[LAK on r2SCAN geometries] amorphous InGaZnO4 of low density (5.53 g/cm³), O atom (bonded to 2 In and 1 Ga; to 3 In and 1 Ga without the defect; 2.88 Å from the defect) at interstitial H (charge -1; as a hydroxyl; nearest metals Zn at 2.4 Å, Ga at 2.4 Å, Ga at 2.5 Å, Ga at 2.6 Å and In at 2.7 Å) (remark: such values missed their lab check; a learned potential made the glass; metals trap two of the electrons, and in HSE06 such forms are almost never as stable as charge +1; includes a lasting rearrangement of the glass): NQCC C_Q for ¹⁷O = 3.89 MHz